Simulation summary

low-density a-InGaZnO<sub>4</sub> model with ρ = 5.53 g·cm⁻³, Ga atom (bonded to 4 O; 3.77 Å from the defect) at interstitial H (charge +1; as a hydroxyl; nearest metals In at 2.5 Å, Zn at 2.6 Å, Zn at 2.8 Å, Ga at 2.9 Å and Zn at 3.2 Å) by HSE06 on r²SCAN geometries (remark: such values missed their lab check; a learned potential made the glass) => ⁷¹Ga NMR quadrupolar coupling parameter C_Q 23.5 MHz